DFT results

Q: What does HSE06 give for WCoY2O6 in #148?
A: The computed band gap is 1.09 eV.

Task: estimate the evGW0@PBEsol result for Sn4HfS8Se2 in #156.
Answer: computed band gap 1.46 eV